Ag7Li (Fm-3m, #225), +0.8% [110] uniaxial strain; DFT-LDA; density of states within about 0.2 eV of the Fermi energy 0.275 states/eV per atom; strain-induced change in total energy 0.365 meV/atom; longitudinal stress in uniaxial tension (+) or compression (−) 0.921 GPa
NbAlPbLaO6 (F-43m, #216), (001)-plane biaxial strain: -3%; r2SCAN meta-GGA; density of states within about 0.2 eV of the Fermi energy 0.469 states/eV per atom; strain-induced change in total energy 21.85 meV/atom; mean in-plane normal stress in the tension-positive convention -10.62 GPa